Simulation summary

formula  space group  functional  other spins edge below the valence band top [eV]  other spins edge above the conduction band bottom [eV]
perovskite neodymium manganite  -  r²SCAN+U  1.80  2.07
NpScLi2Se4  P2/m, No. 10  r²SCAN  1.63  0.23
SnGa2FeO6  P1, No. 1  r²SCAN+U  1.10  0.13
FeNiCl5  C2/c, No. 15  r²SCAN+U+rVV10  0.22  1.07